DFT results

## AlInO3 in #161
mBJ results
harmonic mean of the directional hole effective masses: 3.073 mₑ